First-principles data

## InGaZnO$_4$ in a low-density amorphous state at 5.53 g/cm³, Zn atom (neighbours O at 1.91, 1.97, 1.97 and 2.07 Å; nearest metal In at 2.93 Å; 2.52 Å from the defect) at interstitial H (charge +1; as a hydroxyl; nearest metals Zn at 2.5 Å, Ga at 2.7 Å, In at 2.8 Å, Zn at 2.9 Å and Zn at 3.0 Å)
LAK on r2SCAN geometries results
remark: such values missed their lab check; a learned potential made the glass
⁶⁷Zn quadrupolar coupling constant C_Q: 22.6 MHz
η (EFG): 0.43